Simulation summary

Within r2SCAN+rVV10, B₂H₆/hydroxylated bixbyite Y₂O₃(111), bridging OH density 3.1 nm⁻² (0.52 intact molecules per nm²) (remark: at best metastable, as a reacted form is lower in r2SCAN+rVV10) is found to have a net Bader charge on the adsorbate of -0.08 e and a vacuum level shift on adsorption of 0.10 eV.

the reaction SiHCl2* → SiCl2* + H* on Si-terminated C49-TiSi2(021) (axes a < c < b) was studied in harmonic transition-state theory on rev-vdW-DF2 (remark: this method missed its lab check on barriers), where its log10 of the forward rate constant in s⁻¹ (200 °C) equals 8.7, its log10 of the forward rate constant in s⁻¹ (300 °C) equals 9.5, its log10 of the forward rate constant in s⁻¹ (400 °C) equals 10.1 and its log10 of the backward rate constant in s⁻¹ (300 °C, per site at unit coverages) equals 7.2.

Within ωB97M-V//ωB97X-D3(BJ), the gas-phase ion-pair formation e⁻ + SiH2=NH → SiH2⁺ + NH⁻ + e⁻ (parent molecule: silanimine) (remark: not checked against measurements) is found to have a thermochemical threshold energy at 0 K of 13.31 eV.

the gas-phase addition TS for MoO₂Br₂ + BH₃ → MoH(O)(BH₂O)Br₂ (step 2 of 2 on the singlet surface) was studied in ωB97X-D3(BJ), where its B-H distance (bond that the reaction breaks) equals 2.24 Å, its B-H Mayer bond order (bond that the reaction breaks) equals 0.05, its Mo-H distance (bond that the reaction forms) equals 1.68 Å, its Mo-H Mayer bond order (bond that the reaction forms) equals 0.87, its B-O distance (bond that the reaction forms) equals 1.38 Å and its B-O Mayer bond order (bond that the reaction forms) equals 1.06.

the exit-channel complex of the gas-phase WOCl₄ + CH₃ → WOCl₃ + CH₃Cl abstraction (S = 1/2) was studied in PBE0-D3(BJ)//ωB97X-D3(BJ) (remark: not checked against measurements; strong spin-orbit coupling is left out), where its enthalpy at 298 K relative to the separated reactants equals -117.9 kJ/mol.

the gas-phase reaction Zr(OH)(OMe)3 → Zr(OMe)3 + OH was studied in a collision-limit estimate on PBE0-D3(BJ) (remark: not checked against measurements), where its log10 of an upper bound on the high-pressure rate constant in s⁻¹ (200 °C) equals -37.8, its log10 of an upper bound on the high-pressure rate constant in s⁻¹ (300 °C) equals -28.1 and its log10 of an upper bound on the high-pressure rate constant in s⁻¹ (400 °C) equals -21.2.

Within HSE06, the polar Pca2₁ phase of ZrO₂ with 12.5 cat.% Sc and 12.5 cat.% Nb (zero stress, single Zr₂₄Sc₄Nb₄O₆₄ SQS, single domain, axis 1 ∥ long axis, axis 3 ∥ P (fluorite reference)) (remark: not checked against measurements) is found to have a piezoelectric constant e33 of -1.64 C/m², a piezoelectric constant e31 of -2.96 C/m², a piezoelectric constant e32 of -2.17 C/m², a piezoelectric constant e15 of -0.52 C/m² and a piezoelectric constant e24 of 0.65 C/m².

tetragonal P42/nmc ZrO₂ with Ti substituting 37.5% of the cations (fully relaxed, single Zr₂₀Ti₁₂O₆₄ SQS) was studied in PBEsol (remark: not checked against measurements; the tetragonal cell is distorted, and is tetragonal only on average), where its shortest edge of the pseudocubic cell equals 4.953 Å, its middle edge of the pseudocubic cell equals 4.999 Å and its longest edge of the pseudocubic cell equals 5.242 Å.

Within r2SCAN, Zr-doped InGaZnO₄ (R3m, 6.25% of In sites, 7.7×10²⁰ cm⁻³) (host crystal with unmixed Ga and Zn layers at its undoped r2SCAN lattice constants, regularly spaced neutral dopants, without spin-orbit effects) (remark: the same calculation in HSE06 missed its lab check) is found to have a Fermi level above the valence band edge of 2.761 eV, a rise of the absorption edge of 1.020 eV, an optical effective mass of the electrons of 0.394 m_e and a unscreened plasma energy of 1.64 eV.

Within PBEsol, phosphorus interstitial migration in AlN (path: the lowest for long-range travel, charge -1) (remark: not checked against measurements) is found to have a lowest principal value of the saddle's elastic dipole less the ground state's orientation average (positive if it expands the crystal) of -5.0 eV, a middle principal value of the saddle's elastic dipole less the ground state's orientation average (positive if it expands the crystal) of -4.5 eV and a highest principal value of the saddle's elastic dipole less the ground state's orientation average (positive if it expands the crystal) of 12.2 eV.

Within r2SCAN with HSE06 band edges, Se on C's site in C [Fd-3m] (with the pure elements as reservoirs) (remark: not converged with the cell's size; an unsure finite-size correction; not checked against measurements) is found to have a formation energy with Fermi level in mid gap of 13.22 eV and a most stable charge with Fermi level in mid gap of 2 e.

(1-ethyl-1,4-cyclohexadiene)(ethylbenzene)ruthenium adsorbed on a full inhibitor layer of bis(dimethylamino)dimethylsilane (bound by SiMe2(NMe2)2 → SiC4H12N* + C2H6N*; 1.1 per nm²), less one molecule per cell, on clean (100) surface of TiN (1.78 nm² of surface per supercell) was studied in r2SCAN+rVV10 (remark: not checked against measurements), where its molecular adsorption energy (negative if bound) equals -1.24 eV.